Simulation summary

## gas-phase reaction BiMe2(SiMe3) → BiMe2 + SiMe3
CCSD(T)//PBE0-D3(BJ) results
remark: not checked against measurements
bond-breaking enthalpy at 298 K: 228.7 kJ mol⁻¹

## gas-phase reaction GaMe3(NH2Me) → GaMe3 + MeNH2
ωB97M(2)//PBE0-D3(BJ) results
remark: this method missed its lab check
bond-breaking enthalpy at 298 K: 80.5 kJ mol⁻¹

## the gas-phase reaction CF3I → CF3 + I
PBE0-D3(BJ) results
bond-breaking enthalpy at 298 K: 212.8 kJ mol⁻¹
ΔS$_{rxn}$ at 298 K and 1 bar: 138 J/(mol K)

## gas-phase reaction ZrCl3(SH) → ZrCl3 + SH
ωB97M(2)//PBE0-D3(BJ) results
remark: not checked against measurements
bond-breaking enthalpy at 298 K: 359.8 kJ mol⁻¹

## the gas-phase reaction ScF2 → ScF + F
ωB97M(2)//PBE0-D3(BJ) results
remark: not checked against measurements; a ground state's spin is unsure
bond-breaking enthalpy at 298 K: 626.4 kJ mol⁻¹

## gas-phase reaction TaCl4(NEtMe) → TaCl3(NEtMe) + Cl
ωB97M-V//PBE0-D3(BJ) results
bond-breaking enthalpy at 298 K: 358.4 kJ mol⁻¹
Gibbs free energy of reaction at 298 K and 1 bar: 319 kJ mol⁻¹
Gibbs free energy of reaction at 500 K and 1 bar: 292 kJ mol⁻¹
Gibbs free energy of reaction at 700 K and 1 bar: 265 kJ mol⁻¹

## gas-phase reaction P(NEt2)3 → P(NEt2)2 + NEt2
PBE0-D3(BJ) results
remark: not checked against measurements
bond-breaking enthalpy at 298 K: 261.8 kJ mol⁻¹
ΔS$_{rxn}$ at 298 K and 1 bar: 227 J/(mol K)

## gas-phase reaction Si(SiMe3)(NMe2)3 → Si(NMe2)3 + SiMe3
ωB97M(2)//PBE0-D3(BJ) results
bond-breaking enthalpy at 298 K: 331.1 kJ mol⁻¹

## gas-phase reaction BMe2(SiH3) → BMe(SiH3) + Me
r2SCAN-D4//PBE0-D3(BJ) results
remark: not checked against measurements
bond-breaking enthalpy at 298 K: 386.6 kJ mol⁻¹

## gas-phase reaction Mn(dmp)2 → Mn(dmp) + dmp, dmp: 3-dimethylaminopropyl
PBE0-D3(BJ) results
remark: not checked against measurements
bond-breaking enthalpy at 298 K: 297.6 kJ mol⁻¹
ΔS$_{rxn}$ at 298 K and 1 bar: 223 J/(mol K)

## gas-phase reaction GeH2(NMe2)2 → GeH2(NMe2) + NMe2
CCSD(T)//PBE0-D3(BJ) results
remark: not checked against measurements
bond-breaking enthalpy at 298 K: 302.7 kJ mol⁻¹

## gas-phase reaction Ni(MeCp)(allyl) → Ni(MeCp) + allyl
ωB97M-V//PBE0-D3(BJ) results
remark: not checked against measurements; unsure, as CCSD(T) disagrees
bond-breaking enthalpy at 298 K: 288.9 kJ mol⁻¹
Gibbs free energy of reaction at 298 K and 1 bar: 230 kJ mol⁻¹
Gibbs free energy of reaction at 500 K and 1 bar: 190 kJ mol⁻¹
Gibbs free energy of reaction at 700 K and 1 bar: 150 kJ mol⁻¹

## gas-phase reaction PMe2Cl → PMe2 + Cl
ωB97M(2)//PBE0-D3(BJ) results
bond-breaking enthalpy at 298 K: 356.9 kJ mol⁻¹

## gas-phase reaction Hf(NEtMe)4 → Hf(NEtMe)3 + NEtMe
ωB97M(2)//PBE0-D3(BJ) results
remark: not checked against measurements
bond-breaking enthalpy at 298 K: 398.8 kJ mol⁻¹

## gas-phase reaction Fe(mmp)2 → Fe(mmp) + mmp, mmp: 1-methoxy-2-methyl-2-propoxo
ωB97M(2)//PBE0-D3(BJ) results
remark: not checked against measurements
bond-breaking enthalpy at 298 K: 453.1 kJ mol⁻¹

## the gas-phase reaction Ti(C5Me5)(OH)3 → Ti(C5Me5)(OH)2 + OH
r2SCAN-D4//PBE0-D3(BJ) results
remark: not checked against measurements
bond-breaking enthalpy at 298 K: 425.1 kJ mol⁻¹